## Ag2Zn2TeO6 (space group No. 12)
DFT (r2SCAN) results
enthalpy of formation: -1.05 eV/atom

## LuNiGa2(010) surface (space group No. 63)
RPBE results
remark: on (010), next to Lu
RPBE energy barrier for CO2 dissociation from the molecularly adsorbed state: 1.22 eV

## CaO
DFT (r2SCAN) results
electron effective mass in the lightest direction: 0.57 m0
maximum directional electron effective mass: 0.57 m0
splitting between the lowest and next conduction bands at the conduction band minimum: 4.64 eV
minimum CB to CB+1 separation ΔE_min around the CBM: 4.41 eV
splitting between the spin-up and spin-down conduction band minima: 0.00 eV
hole effective mass in the lightest direction: 1.41 m0
measured: CaO (phase not stated): electron mass 0.5 m_e (700 K, Hall mobility)

## YAgTe2(001) surface (space group No. 113)
DFT (r2SCAN) results
surface energy: 0.37 J/m^2

## NiPtGe2 (space group P21/m), (11-1) surface
RPBE results
hydrogen adsorption energy calculated with the RPBE functional: -0.05 eV
RPBE E_ad(CO): -1.36 eV
RPBE ΔΔE_ads (H − CO): 1.32 eV

## Cu2CdSiS4(001) surface (space group No. 121)
DFT (r2SCAN) results
IP: 5.11 eV

## KLi2As (space group Pmmn)
r2SCAN+rVV10 results
cell volume per atom: 22.9 Å³ per atom

## zincblende BP(110) surface
DFT (r2SCAN) results
IP: 5.68 eV

## Mn4N3(110) surface (space group No. 123)
DFT (r2SCAN) results
surface energy: 0.95 J/m^2

## CdZn7Sn8As16(112) surface (space group No. 82)
DFT (r2SCAN) results
surface energy: 0.71 J/m^2

## Cu2HgSiTe3Se (space group No. 8)
r2SCAN+rVV10 results
enthalpy of formation: -0.17 eV/atom

## AgInSiSe4 (space group No. 82)
hybrid DFT (HSE06) results
computed direct band gap: 2.26 eV

## Ca5Sb2Te2 (space group No. 64)
r2SCAN+rVV10 results
net spin moment: 0.00 Bohr magnetons per atom

## La2MoN3 (space group Immm), (001) surface
BEEF-vdW, on RPBE's structures results
energy of adsorption E_ad of oxygen at the BEEF-vdW level: -1.15 eV

## Ta3Ru3Pt2 (space group Pmmm), (110) surface
DFT (r2SCAN) results
surface energy: 2.74 J/m^2

## Mn2CrSbO6 (space group No. 14)
r2SCAN+U+rVV10 results
calculated density: 5.97 g/cc
energy above the lowest-energy combination of other phases: 17 meV/atom